Calculations on the (11-20) surface of LaYGeSe in R3m (8.4 Å film) with DFT-LDA yield a density of states within about 0.2 eV of the Fermi level of 0.558 states/eV per atom.
Calculations on a thin film exposing the (001) face of PdTiP (ca. 11 Å thick, in the ordered crystal's own setting, outermost Ti sites occupied by Zr) with DFT (PBEsol) yield a mean distance to the nearest neighbour of 2.452 Å, a height between the outermost atoms of 9.806 Å and a distance from a replaced site to the nearest atom of the rest of the film of 2.588 Å.